* D019 Ti3Sn in P63/mmc, +1.5% uniaxial strain along [0001], other dimensions held: PET-MAD-S 1.6 (machine-learned potential) energy relative to the unstrained cell 2.333 meV/atom, uniaxial stress, positive in tension 2.772 GPa
* FeAg2GeSe4 in Pmn21: PET-OMat-S (machine-learned potential) (remark: not the ground state) energy of formation -0.17 eV per atom [measured: FeAg2GeSe4 (phase not stated): formation enthalpy = -221.1 kJ/mol (298 K, second of two phase regions, EMF of galvanic cells)]
* CH3Cl3Sn in Pnma, at 6 GPa: rVV10 (remark: doubtful) hole mass (harmonic mean over directions) 1.339 m_e
* ReW2SSe5 in Cm, ε_biax = -1.5% in the (001) plane: r2SCAN+D3(BJ) longest distance from Re to its first shell of neighbours 2.528 Å, strain normal to the (001) plane 1.118 %
* Ir7Ru in Fm-3m: r2SCAN volume 14.2 Å³ per atom
* AuCs4H3 in Fmmm, Fmmm atomic arrangement: r2SCAN energy relative to the Pmmm order 0.049 meV/atom
* YSe2 in Immm: LDA (remark: doubtful: the gap is so narrow that the bands may be crossed or inverted) computed smallest direct gap 0.625 eV
* In2Al5Sb6As in R3m: TASK computed band gap 0.96 eV
* AlGaIn2S4 in I-4: r2SCAN volume 24.7 Å³ per atom
* TiHfCSi in Pm, ε_biax = +3% in the (100) plane: r2SCAN lattice constant a 4.757 Å, lattice constant b 3.340 Å, lattice constant c 7.499 Å, density 7.512 g/cm³, mean distance to the nearest neighbour 2.255 Å, shortest distance from Ti to its first shell of neighbours 2.178 Å
* Ni9Fe2As in P4/mmm, 5 GPa: optPBE-vdW volume 11.1 Å³ per atom
* Ir4FeLa2Si3 in P-4m2: mBEEF (remark: not the ground state; doubtful: it includes the strain energy of another functional's geometry) energy of formation -0.89 eV per atom
* HfZrTaSe6 in P3m1: r2SCAN+D3(BJ) volume 24.1 Å³ per atom
* Co6NiGe in P-6m2: LDA net moment 1.07 μB per atom
* SnTa2O6 in C2/m, ε_biax = -1.6% in the (001) plane: PBEsol hole mass (harmonic mean over directions) 1.700 m_e, energy relative to the unstrained cell 5.508 meV/atom, mean in-plane stress, positive in tension -3.613 GPa
* V2Fe3Pt3 in Pmmm: r2SCAN (remark: doubtful) density of states within about 0.2 eV of the Fermi level 0.551 states/eV per atom, spin polarisation near the Fermi level -77.44 %, largest spin moment on one atom 3.010 μB